* amorphous In-Ga oxide (In:Ga = 1:2), Ga atom (bonded to 4 O; 2.44 Å from the defect) at interstitial H (charge -1; as a hydroxyl; nearest metals Ga at 2.4 Å, In at 2.7 Å, Ga at 2.8 Å, Ga at 3.1 Å and Ga at 3.2 Å): r²SCAN (remark: not checked against measurements; a learned potential made the glass; metals trap two of the electrons, and in HSE06 such forms are almost never as stable as charge +1; includes a lasting rearrangement of the glass; without the cell's charged background, about 0.2 eV higher per unit of positive charge; with the core hole its sign may differ) initial-state contribution to the Ga 1s binding energy shift from the average over Ga atoms in the defect-free film -0.43 eV, initial-state Ga 1s core-level binding energy shift relative to the same atom in the defect-free structure -0.17 eV
* a-HfO₂ with OH coverage of 6.7 nm⁻², Br atom (in Br3Si; bonded to Si; one of 3 alike) of reacted SiBr4 (split into Br3Si (on O) and Br (on Hf)), adsorption density 0.84 nm⁻²: r2SCAN ΔSCF on r2SCAN+rVV10 geometries (remark: its lab check passed, but had no case like this; one small patch, and a learned potential made the glass; other products may be lower) Br 3d5/2 binding energy (referenced to the vacuum level of the adsorbate-free surface, calibrated to one measured line) 74.49 eV
* anatase-type TiO₂ doped with 1 Ti-site Bi and 1 O-site F per 16 formula units, lowest-energy configuration found, zero stress, space group P1, axes of the ideal anatase cell with a ≤ b: r2SCAN+rVV10 (remark: not checked against measurements; functionals give different space groups; includes local shifts around the defects) mean Ti polar displacement along the a axis 0.004 angstrom, mean Ti polar displacement ⟨u_b⟩ 0.009 angstrom, site-averaged Ti polar displacement δ_c 0.026 angstrom
* zinc-blende GaAs (space group F-43m), Au on Ga's site, neutral, 2 unpaired electrons: r2SCAN + T-matrix (remark: not checked against measurements; leaves out scattering by the defect's spin or reorientation; rough, as its electronic state depends on the k-points; sensitive to a small gap between the defect's levels) lowest resonance frequency of phonon scattering from scattering phase shifts, sharp and broad resonances alike 1.3 THz
* gas-phase dissociative ionization e⁻ + SiMe2(NMe2) → SiMe2 + NMe2⁺ (rearranged) + 2 e⁻: PBE0-D3(BJ)//ωB97X-D3(BJ) (remark: not checked against measurements) minimum energy thermochemically required for the reaction at 0 K 8.85 eV
* BHOC(CH3)(CHC(CH3)(O)) adsorbed on Ir(100): rev-vdW-DF2 shortest adsorbate-to-substrate B–Ir bond distance 2.08 angstrom, shortest adsorbate-to-substrate C–Ir bond distance 2.15 angstrom, shortest adsorbate-to-substrate O–Ir bond distance 2.14 angstrom, intra-adsorbate B–H bond length 1.21 angstrom, intra-adsorbate B–O bond length 1.36 angstrom, d_max(O-C) within the adsorbate 1.43 angstrom
* surface reaction SiH₄* → SiH₃* + H* over MnP-structured RhSi(011), Si-terminated, axes b < a < c, with a preadsorbed Cl density of 8.8 per nm², surface cell area 1.58 nm²: r2SCAN+rVV10//rev-vdW-DF2 (remark: the same calculation in rev-vdW-DF2 missed its lab check on clean surfaces' barriers; any barrier to entering the layer is left out; the saddle is mainly another motion than the bond's breaking) apparent activation energy relative to the gas-phase reactant 0.06 eV
* bare Co(0001), band of the C-C stretch of CH bonded to two C (mixed with the bend of CH bonded to two C; bend of CH bonded to two C and two Co; the 3rd highest in wavenumber of 4 such; one mode per cell) at the reacting site after the step aniline → NHPh* + H* (aniline dissociates at a bond to H), 0.8 nm² cell: r2SCAN+rVV10 (remark: not checked against measurements; the product may have lower forms) infrared band strength per cell for out-of-plane polarisation 0.1 km/mol
* (Si, C)-codoped zb-Al₀.₆₇Sc₀.₃₃N (Si on 8.33% of cation sites, C on 8.33% of anion sites), 0 GPa, Al₂₈Sc₁₆Si₄C₄N₄₄ quasirandom supercell, single configuration: r2SCAN+rVV10 (remark: not checked against measurements) cell length a 4.529 angstrom
* the aqueous equilibrium [Ca(C2O4)(H2O)6] + H2O ⇌ [Ca(C2O4)(OH)(H2O)6]⁻ + H⁺, ligand, in any protonation state: oxalate: ωB97M-V/C-PCM//B3LYP-D4 with no outer waters and a literature proton hydration energy (remark: the same calculation in ωB97M-V/SMD missed its lab check) pKa (25 °C) 17.2
* amorphous SiBCN containing 8 atomic percent hydrogen (modeled as Si₂₈B₂₄N₅₄C₈H₁₀), reaction B-N + CH3OH → B-OCH3 + H-N of one molecule with one B-N bond, at one 1.43 Å bond picked as typical, with the attacked B bonded to 2 N and 1 C, and the leaving N to 2 B and 1 Si at angles of 107° and 120° to the bond, before the molecule comes: r2SCAN+rVV10 (remark: the glass is a bond-switching model) QTAIM charge of the attacked B center 2.12 e, Bader effective charge of the departing N atom -2.24 e
* hydroxylated α-Al2O3(0001), with 15.3 bridging OH per nm², band of the bend of OH bonded to two Al (the 4th highest in wavenumber of 4 such; one mode per cell) at the reacting site after the step O-H* + Si(nPr)Cl3 → O-Si(nPr)Cl2* + HCl, 1.4 nm² cell: rev-vdW-DF2 (remark: not checked against measurements; the product may have lower forms; less sure, as it couples to atoms that were held) infrared band strength per cell for out-of-plane polarisation 28 km/mol
* a free-standing (-111) film of 6 cation layers cut from monoclinic (P21/c) Hf0.5Zr0.5O2, Hf and Zr in alternate planes, with 2 H2O taken up on each face, doped with 1 Sr for Hf and 1 O vacancy per 44 Å² cell, dopants in the middle layers: r2SCAN on r2SCAN+rVV10 geometries (remark: not checked against measurements) E_sol vs. SrO (rock salt, consumed) and HfO₂ (monoclinic, released) 1.604 eV per Sr
* amorphous indium gallium zinc oxide with an atomic ratio of In:Ga:Zn = 1:1:2, O atom (bonded to 2 Ga and 1 Zn; 3.37 Å from the defect) at interstitial H (charge -1; as H on metal; nearest metals Zn at 1.7 Å, Ga at 1.7 Å, Zn at 2.6 Å, Ga at 3.2 Å and In at 3.3 Å): HSE06 on r2SCAN geometries (remark: such values missed their lab check; a learned potential made the glass; usually not the lowest form at this charge; includes a lasting rearrangement of the glass) C_Q (e²qQ/h) of ¹⁷O 5.58 MHz
* the reaction MoO2Cl2* → MoOCl2* + O* on Si-terminated Mo3Si(110) precovered with 7.4 CH3 per nm², 1.35 nm² cell: harmonic transition-state theory on RPBE//rev-vdW-DF2 (remark: the layer has a lower arrangement that the search missed; the barrier may be far too high, as the path may not begin at the reactant's lowest pose; the layer rearranges into a higher form than its reference, and a lower one may exist; the barrier may be far too high, as the top wasn't joined to the reactant; no saddle, as the path falls straight to the products; may be too fast, as any rise to the separated fragments isn't counted) log10 of the probability of reaction per impinging gas molecule at 300 °C, provided the layer does not block it -27.7
* acetic acid adsorbed on a free monolayer of MoSe2, not dissociated, surface concentration 0.66E14 cm-2: HSE06-D3//r2SCAN+rVV10 (remark: not checked against measurements) adsorption energy, defined as E(adsorbate/surface) − E(surface) − E(free adsorbate) -0.39 eV